First-principles data

Formula & Case & Method & Remark & log10 of the uptake rate on oxidised Co over that on SiO$_2$ at 250 °C & log10 of the uptake rate on oxidised Co over that on SiO$_2$ at 400 °C \\
\hline
wurtzite CoO(0001) with 5.7 bridging OH per nm² (a model of cobalt's native oxide) versus amorphous SiO2 with 4.1 OH per nm² & initial uptake of MoCl5 after the inhibitor butanethiol (100 Pa; a full layer wherever it stays), under 10 Pa of precursor & transition-state theory on rev-vdW-DF2//r2SCAN+rVV10 (no better than guessing on published processes) & this method missed its lab check on sticking probabilities; first steps on ideal surfaces, not a film's selectivity; one patch of a glass that a learned potential made; the slab has a lower form; this approach missed its lab check on selectivity; this method nearly closes the oxide's gap; uptake on SiO2 may be too low; uptake on oxidised Co is rough & -17.9 & -13.8 \\